At the DFT (r2SCAN) level, Zr2V3Si (P63/mmc) shows a quadrupole coupling size (V) of 3.60 MHz, a highest NQR line (V) of 0.762 MHz, a field gradient Vzz (Si) of -2.60 ×10²¹ V/m² and a field gradient's asymmetry (Si) of 0.07.

According to DFT (r2SCAN), LaMgAu4In2 (R-3m) has a quadrupole coupling size (Mg) of 4.65 MHz, a highest NQR line (Mg) of 1.40 MHz, a field gradient Vzz (In) of 1.95 ×10²¹ V/m², a field gradient's asymmetry (In) of 0.00, a quadrupole coupling size (In) of 36.4 MHz and a highest NQR line (In) of 6.07 MHz.

According to DFT (r2SCAN), LiAcPd2Ge2 (P-3m1) has a quadrupole coupling size (Ge) of 19.2 MHz and a highest NQR line (Ge) of 3.20 MHz.

At the r2SCAN+rVV10 level, CsRbGd2Te4 (P-6m2) shows a quadrupole coupling size (Rb) of 12.3 MHz, a highest NQR line (Rb) of 6.14 MHz, a field gradient Vzz (Gd) of 0.91 ×10²¹ V/m², a field gradient's asymmetry (Gd) of 0.13, a quadrupole coupling size (Gd) of 27.8 MHz and a highest NQR line (Gd) of 14.0 MHz.

At the r2SCAN+rVV10 level, InAlCl4 (Pnma) shows a quadrupole coupling size (Al) of 1.16 MHz and a highest NQR line (Al) of 0.348 MHz.

At the r2SCAN+rVV10 level, Ca2ZnSb (Amm2) shows a quadrupole coupling size (Sb) of 130 MHz and a highest NQR line (Sb) of 38.8 MHz.

At the DFT (r2SCAN) level, wurtzite-derived β-CuGaO2 shows a quadrupole coupling size (Ga) of 2.90 MHz and a highest NQR line (Ga) of 1.51 MHz.

At the r2SCAN+rVV10 level, Cs4SrGe3Se9 (R3) shows a quadrupole coupling size (Ge) of 27.0 MHz and a highest NQR line (Ge) of 4.14 MHz.

At the r2SCAN+rVV10 level, Cs2SeBr4Cl2 (I4/mmm) shows a quadrupole coupling size (Cl) of 42.7 MHz and a highest NQR line (Cl) of 21.3 MHz.

At the r2SCAN+rVV10 level, RbAgCu2Cl4 (I222) shows a quadrupole coupling size (Cl) of 15.5 MHz and a highest NQR line (Cl) of 8.85 MHz.

At the r2SCAN+rVV10 level, BaCuScTeSe2 (Cmcm) shows a quadrupole coupling size (Cu) of 7.04 MHz, a highest NQR line (Cu) of 3.69 MHz, a field gradient Vzz (Sc) of 0.95 ×10²¹ V/m², a field gradient's asymmetry (Sc) of 0.14, a quadrupole coupling size (Sc) of 5.03 MHz and a highest NQR line (Sc) of 1.08 MHz.

According to r2SCAN+U, Rb6ZnCoO5 (Cm) has a quadrupole coupling size (Co) of 50.7 MHz and a highest NQR line (Co) of 10.4 MHz.

At the DFT (r2SCAN) level, Cu8Zn2Ga (C2/m) shows a quadrupole coupling size (Ga) of 3.04 MHz and a highest NQR line (Ga) of 1.59 MHz.

At the DFT (r2SCAN) level, MgZr3Ru2 (P4/mmm) shows a quadrupole coupling size (Ru) of 29.3 MHz and a highest NQR line (Ru) of 8.80 MHz.

At the DFT (r2SCAN) level, BaPd2Si2 (C2/m) shows a quadrupole coupling size (Pd) of 138 MHz, a highest NQR line (Pd) of 39.5 MHz, a field gradient Vzz (Si) of 2.73 ×10²¹ V/m² and a field gradient's asymmetry (Si) of 0.42.

According to DFT (r2SCAN), MgInAlS4 (I-4) has a quadrupole coupling size (In) of 28.2 MHz, a highest NQR line (In) of 4.70 MHz, a field gradient Vzz (Al) of 0.40 ×10²¹ V/m², a field gradient's asymmetry (Al) of 0.00, a quadrupole coupling size (Al) of 1.42 MHz and a highest NQR line (Al) of 0.425 MHz.

According to DFT (r2SCAN), Ce2CoTiS5 (Cmc21) has a quadrupole coupling size (Ti) of 7.69 MHz and a highest NQR line (Ti) of 1.53 MHz.

According to DFT (r2SCAN), CsNbO(SO4)2 (Pnma) has a quadrupole coupling size (Nb) of 37.8 MHz and a highest NQR line (Nb) of 5.96 MHz.

According to DFT (r2SCAN), BaSrO2 (P4/mmm) has a quadrupole coupling size (Sr) of 1.26 MHz and a highest NQR line (Sr) of 0.210 MHz.

At the r2SCAN+rVV10 level, Rb3La3HfTe8 (R-3m) shows a quadrupole coupling size (La) of 18.0 MHz, a highest NQR line (La) of 3.87 MHz, a field gradient Vzz (Hf) of -1.73 ×10²¹ V/m², a field gradient's asymmetry (Hf) of 0.00, a quadrupole coupling size (Hf) of 141 MHz and a highest NQR line (Hf) of 30.3 MHz.

At the DFT (r2SCAN) level, YbNb(BO3)2 (R-3) shows a quadrupole coupling size (B) of 2.69 MHz, a highest NQR line (B) of 1.35 MHz, a field gradient Vzz (O) of -6.10 ×10²¹ V/m², a field gradient's asymmetry (O) of 0.83, a quadrupole coupling size (O) of 3.77 MHz and a highest NQR line (O) of 1.03 MHz.

According to DFT (r2SCAN), LaRu2Ga2C (P4/mmm) has a quadrupole coupling size (Ru) of 46.3 MHz, a highest NQR line (Ru) of 13.9 MHz, a field gradient Vzz (Ga) of -0.70 ×10²¹ V/m², a field gradient's asymmetry (Ga) of 0.00, a quadrupole coupling size (Ga) of 2.88 MHz and a highest NQR line (Ga) of 1.44 MHz.

According to DFT (r2SCAN), Ru3Ga2Al (Cmmm) has a quadrupole coupling size (Al) of 1.03 MHz and a highest NQR line (Al) of 0.309 MHz.

At the DFT (r2SCAN) level, LaPd2Bi (P63/mmc) shows a quadrupole coupling size (Pd) of 34.9 MHz, a highest NQR line (Pd) of 10.5 MHz, a field gradient Vzz (Bi) of -33.1 ×10²¹ V/m², a field gradient's asymmetry (Bi) of 0.00, a quadrupole coupling size (Bi) of 337 MHz and a highest NQR line (Bi) of 56.2 MHz.